Calculated properties

Zr₂PbBaO₆ (I4mm) / PBEsol / calculated band gap Eg: 3.3 eV